First-principles data

Calculations on the band of the symmetric Si-Cl stretch of Cl bonded to Si (mixed with the symmetric Ge-Si stretch of Si bonded to two Cl and two Ge; one mode per cell) at the reacting site after the step SiCl2(g) → SiCl2* (at the two atoms of one dimer (bare Ge and bare Ge)) on Si(001)-2×1 with adsorbed H on all spectator sites (in-plane cell area of 2.4 nm²) with r²SCAN+rVV10 (remark: the product may have lower forms) yield a ν̃_harm of 557 cm⁻¹.

With r²SCAN+rVV10, we obtain for the band of the antisymmetric C-H stretch of CH3 bonded to N (the highest in wavenumber of 4 such; one mode per cell) at the reacting site after the step Hf(NEtMe)4 → Hf(NEtMe)3* + NEtMe* on bare α-quartz SiO2(0001), closed by siloxane bridges (1.4 nm² cell) (remark: such values missed their lab check in r2SCAN+rVV10; the product may have lower forms) a ν̃_harm of 3283 cm⁻¹, a Morse-corrected vibrational frequency of 3155 cm⁻¹ and a harmonic wavenumber with deuterium substituted for hydrogen of 2428 cm⁻¹.